{"compound": "hexagonal CuHf5Sb3", "space_group": "P6_3/mcm, no. 193", "method": "r2SCAN+D3(BJ)-ATM+SOC", "density of states N(E) averaged over approximately E_F ± 0.4 eV [states/eV per atom]": 0.500}
{"compound": "monoclinic SnY3Te2", "space_group": "C2/c, no. 15", "method": "r2SCAN+D3(BJ)", "density of states N(E) averaged over approximately E_F ± 0.4 eV [states/eV per atom]": 0.308}
{"compound": "ZrNbTi6Si8", "space_group": "P2/m", "method": "LDA", "density of states N(E) averaged over approximately E_F ± 0.4 eV [states/eV per atom]": 0.623}
{"compound": "tetragonal In2NiTe4", "space_group": "I-4, no. 82", "system": "iron replacing nickel, on 1 of 5 sublattice sites", "method": "r²SCAN", "remark": "doubtful", "density of states N(E) averaged over approximately E_F ± 0.4 eV [states/eV per atom]": 0.262, "near-E_F spin polarization [%]": -45.70}
{"compound": "Ti3CuAl8", "space_group": "Imm2", "method": "MS-PBEl", "density of states N(E) averaged over approximately E_F ± 0.4 eV [states/eV per atom]": 0.433}
{"compound": "rhombohedral GaCu2RuSc4", "space_group": "R-3m, no. 166", "system": "tin replacing gallium, on 1 of 4 sublattice sites", "method": "BEEF-vdW", "density of states N(E) averaged over approximately E_F ± 0.4 eV [states/eV per atom]": 0.644}
{"compound": "tetragonal Sn3PtBa", "space_group": "I4mm, no. 107", "method": "PBEsol", "density of states N(E) averaged over approximately E_F ± 0.4 eV [states/eV per atom]": 0.337}
{"compound": "cubic NiMo3", "space_group": "Pm-3n, no. 223", "system": "lead replacing molybdenum, on 1 of 24 sublattice sites", "method": "r2SCAN+SOC", "density of states N(E) averaged over approximately E_F ± 0.4 eV [states/eV per atom]": 0.988}
{"compound": "Pd6AgAl2", "space_group": "Fmmm", "method": "vdW-DF-cx", "density of states N(E) averaged over approximately E_F ± 0.4 eV [states/eV per atom]": 0.356}
{"compound": "orthorhombic Au3Ba2Si", "space_group": "Pmm2, no. 25", "method": "LDA", "density of states N(E) averaged over approximately E_F ± 0.4 eV [states/eV per atom]": 0.549}
{"compound": "monoclinic WAs2 (tungsten diarsenide)", "space_group": "C2/m, no. 12", "system": "cobalt replacing tungsten, on 1 of 12 sublattice sites", "method": "PBEsol", "density of states N(E) averaged over approximately E_F ± 0.4 eV [states/eV per atom]": 0.410}
{"compound": "Sc3Si2", "space_group": "P4/mbm", "method": "HSE06", "density of states N(E) averaged over approximately E_F ± 0.4 eV [states/eV per atom]": 0.605}
{"compound": "monoclinic ordered ScZrFeSi0.5Ge1.5", "space_group": "Cm, no. 8", "method": "PBEsol", "density of states N(E) averaged over approximately E_F ± 0.4 eV [states/eV per atom]": 0.708, "ΔH_mix relative to ScZrFeGe2 (C2/m) and ScZrFeSi2 (C2/m) [meV per atom]": -18.15}
{"compound": "L12 Cu3Pt", "system": "silicon replacing platinum, on 1 of 8 sublattice sites", "method": "HSE12s", "density of states N(E) averaged over approximately E_F ± 0.4 eV [states/eV per atom]": 0.189}
{"compound": "rhombohedral ordered In0.5Ga0.5Sb", "space_group": "R3m, no. 160", "system": "neutral gallium antisite on the indium site (site 2 of 2), periodic cell with 32 atoms", "method": "PBEsol", "density of states N(E) averaged over approximately E_F ± 0.4 eV [states/eV per atom]": 0.073}
{"compound": "trigonal Ti4ZrHfN6", "space_group": "P3m1, no. 156", "system": "carbon replacing nitrogen (site 2 of 6), on 1 of 24 sublattice sites", "method": "PBEsol", "density of states N(E) averaged over approximately E_F ± 0.4 eV [states/eV per atom]": 0.379}
{"compound": "tetragonal Cu4SrAs2", "space_group": "P4_2/mnm, no. 136", "method": "LDA", "density of states N(E) averaged over approximately E_F ± 0.4 eV [states/eV per atom]": 0.262}
{"compound": "rhombohedral Al6CuPdBa2", "space_group": "R-3m, no. 166", "system": "strontium replacing barium, on 1 of 8 sublattice sites", "method": "HSE06", "density of states N(E) averaged over approximately E_F ± 0.4 eV [states/eV per atom]": 0.233}
{"compound": "hexagonal Ir3Ru", "space_group": "P-6m2, no. 187", "method": "rVV10", "density of states N(E) averaged over approximately E_F ± 0.4 eV [states/eV per atom]": 1.043}
{"compound": "monoclinic GaCoMo4Se5S3", "space_group": "Cm, no. 8", "method": "PBEsol", "density of states N(E) averaged over approximately E_F ± 0.4 eV [states/eV per atom]": 0.497, "near-E_F spin polarization [%]": -23.92, "maximum site-projected spin moment [Bohr magnetons]": 0.712, "ΔH_mix relative to Mo4CoGaS8 (F-43m) and Mo4CoGaSe8 (F-43m) [meV per atom]": 40.25}
{"compound": "Fe6Pd3PtNi4", "space_group": "P1", "method": "HSE06", "remark": "doubtful: the cells may be in different spin or electronic states, so their differences needn't come from the stated change", "density of states N(E) averaged over approximately E_F ± 0.4 eV [states/eV per atom]": 0.356, "near-E_F spin polarization [%]": -42.55, "maximum site-projected spin moment [Bohr magnetons]": 3.333}
{"compound": "cubic SnAlNi", "space_group": "F-43m, no. 216", "system": "neutral vacant tin site, periodic cell with 24 atoms", "method": "LAK", "density of states N(E) averaged over approximately E_F ± 0.4 eV [states/eV per atom]": 0.385}
{"compound": "tetragonal AlInScY", "space_group": "P4mm, no. 99", "method": "HSE03", "density of states N(E) averaged over approximately E_F ± 0.4 eV [states/eV per atom]": 0.493}
{"compound": "monoclinic ordered Sc2As0.5Sb0.5Bi", "space_group": "P2/m, no. 10", "system": "tin replacing bismuth (site 1 of 2), on 1 of 8 sublattice sites", "method": "HSE06", "density of states N(E) averaged over approximately E_F ± 0.4 eV [states/eV per atom]": 0.181}